RbCaF3 (P4/mmm) by HSE06 -> magnetization M 0.00 μB/atom
Ba3Y4O9 (R-3c, rhombohedral) by r²SCAN -> mean atomic volume 17.0 Å^3/atom
YCu3Te3 (R-3, rhombohedral) by r2SCAN+rVV10 -> E_form -0.60 eV/atom
Li3Zn2VN4 (C2, monoclinic) by PBEsol -> E_form -0.57 eV/atom
ZrS2 (P63mc, hexagonal) by PBE -> ρ_calc 3.19 g/cc, energy relative to competing phases -51 meV/atom, cohesive energy Ec 5.67 eV/atom; vs experiment: ZrS2 (P-3m1): density = 3.82 g/cm³ (pycnometry), cohesive energy = 5.98 eV per atom (heats of formation)
Sc3RhC4 (C2/m, monoclinic) by PBE -> E_form -0.51 eV/atom
B2 NiGa, species: Ga by r2SCAN+rVV10 -> reaction energy for loss of solid Ga 0.54 eV per Ga atom, weight loss as gallium in the first decomposition step 16.7 %
K3Cr4F12 (R-3m, rhombohedral) by r2SCAN+U+rVV10 -> mean atomic volume 16.1 Å^3/atom
CsPaS3 (Cmcm, orthorhombic) by HSE06 -> theoretical min. direct gap 2.56 eV, theoretical band gap with SOC 2.37 eV
CrVO3F (Amm2) by r2SCAN+U -> mean atomic volume 10.3 Å^3/atom
La2MgNi2 (P4/mbm, tetragonal) by r²SCAN -> mean atomic volume 22.6 Å^3/atom
Ti2ZnO (P63/mmc, hexagonal) by PBE -> E_form -1.32 eV/atom
UVB4 (Cmmm, orthorhombic) by PBE -> ρ_calc 9.25 g/cc, energy relative to competing phases 13 meV/atom, cohesive energy Ec 6.76 eV/atom, D(EF) 0.88 per eV per atom
Re2SiAs2 (P-4c2, tetragonal) by r2SCAN+rVV10 -> E_form -0.05 eV/atom
Mg2SiO4 (Fd-3m) by PBE -> bulk modulus 172 GPa; vs experiment: bulk modulus = 184 GPa (spinel, 300 K)
inverse spinel Mn2FeO4 (Imma, orthorhombic) by PBE+U -> theoretical min. direct gap 0.83 eV
chalcopyrite CuGaTe2 (I-42d, tetragonal) by PBEsol -> E_form -0.23 eV/atom; vs experiment: formation enthalpy = -168.2 kJ/mol
SrNiF4 (Cmc21, orthorhombic) by r²SCAN -> mean atomic volume 13.3 Å^3/atom
CsMn2F6 (Fd-3m, cubic) by r2SCAN+U -> mean atomic volume 16.5 Å^3/atom
EuSe3 (P-421m, tetragonal) by r2SCAN+rVV10 -> mean atomic volume 24.6 Å^3/atom
YAuAl (P-6m2, hexagonal) by r²SCAN -> ρ_calc 8.19 g/cc, cohesive energy Ec 4.56 eV/atom, D(EF) 0.346 per eV per atom
CaMn2PtO6 (Cmmm, orthorhombic) by r2SCAN+U -> energy advantage of parallel spin alignment over the best alternative arrangement 12 meV per magnetic atom
TlC4F (P1, triclinic) by r²SCAN -> magnetization M 0.00 μB/atom
Ta2Nb3C3Te4 (P3m1, trigonal) by PBE -> E_form -0.49 eV/atom